- hexagonal SrBaPH (space group #186): mBJ calculated energy gap 2.59 eV